Calculated properties

Crystal, Symmetry, Case, measured, Theory, Remark, Result
Sc4GeTe3, No. 65, -, -, r2SCAN+rVV10, -, volume 24.2 Å^3/atom
ZnBeO2, No. 33, -, -, HSE06, -, calculated direct gap E_g^dir 4.78 eV; crystallographic density D_x 4.90 g/cm³; energy above the convex hull of competing phases 35 meV/atom
Pt6Si5, No. 11, -, density 13.373 g/cm³ (X-ray), r2SCAN, -, crystallographic density D_x 12.94 g/cm³; energy above the convex hull of competing phases -2 meV/atom; cohesive energy (E_coh) 5.93 eV atom⁻¹; DOS at E_F 0.12 per eV per atom
MgZrO3, No. 161, temperature: 300, -, HSE06, -, "κ_L along c at room temperature (HSE06, phonon BTE) 11.12 W/(m·K)"
TiVS3, No. 11, -, -, r2SCAN, -, magnetic moment 0.00 Bohr magnetons per atom
Pb4SnTeS4, No. 160, -, -, r2SCANh, -, calculated direct gap E_g^dir 0.84 eV; crystallographic density D_x 7.25 g/cm³; energy above the convex hull of competing phases 38 meV/atom
VCoAs, No. 62, -, -, r2SCAN, -, shear modulus μ 107 GPa; elastic modulus (E) 266 GPa
stillwellite-type BaBPO5, -, -, -, r2SCAN, -, magnetic moment 0.00 Bohr magnetons per atom
InSbSe, No. 12, -, -, r2SCAN, -, shear modulus μ 11 GPa; elastic modulus (E) 29 GPa
Y2Te3, Fddd, -, -, HSE06, -, calculated energy band gap 1.27 eV
MnPd2Cu5, Pbam, -, -, r2SCAN, -, crystallographic density D_x 9.50 g/cm³; energy above the convex hull of competing phases 21 meV/atom; cohesive energy (E_coh) 4.03 eV atom⁻¹; DOS at E_F 0.26 per eV per atom
GaAlN2, Pna21, -, -, r2SCAN+rVV10, -, crystallographic density D_x 4.78 g/cm³; energy above the convex hull of competing phases 2 meV/atom; cohesive energy (E_coh) 5.29 eV atom⁻¹
YAP (YAlO3), -, -, -, an optimally tuned hybrid with spin-orbit coupling, -, calculated energy band gap 8.43 eV
Pr4Ni2InB6, R-3m, -, -, r2SCAN, 4f moments left out, magnetic moment 0.00 Bohr magnetons per atom
KY2CuS4, No. 63, -, -, HSE06, -, birefringence at 248 nm from the HSE06 band structure 0.312; HSE06 refractive index at 248 nm 2.49
Sr3(BO3)P, No. 194, -, -, DD-r2SCANH with spin-orbit coupling, -, calculated energy band gap 3.75 eV
AgMg2GaSe4, No. 121, -, -, phonons at Γ and the response to a field (r2SCAN+rVV10), -, AMSET input static dielectric constant ε_0 7.9; effective polar optical phonon energy 34 meV
Zr3ZnN, Cmcm, -, -, r2SCAN, -, bulk modulus 141 GPa
Y3Cu5, No. 63, -, -, "r2SCAN, Reuss's bound at 300 K", -, bulk modulus (Reuss bound) at room temperature calculated with r²SCAN 67.5 GPa
VNi5Cu2, No. 139, -, -, r2SCAN, -, magnetic moment 0.00 Bohr magnetons per atom
Ca3Sn2O7, No. 36, -, -, "r2SCAN with independent particles and HSE06's gap, where absorption reaches 1 per μm", "by direct transitions alone, 0.20 eV above the indirect gap", photon energy at which the absorption coefficient reaches 1 μm⁻¹ 4.70 eV
Sr3Zn8, No. 71, -, -, "r2SCAN, for the best-conducting or the mean polarisation", -, ħω_p of the lowest plasmon (most conductive polarisation or polarisation average) 10.49 eV
Tl2Nb3Se6, No. 155, -, -, r2SCAN, -, formation energy per atom -0.94 eV atom⁻¹
Ag2CuCoO4, No. 10, -, -, r2SCAN, -, crystallographic density D_x 7.41 g/cm³; energy above the convex hull of competing phases 0 meV/atom; cohesive energy (E_coh) 3.97 eV atom⁻¹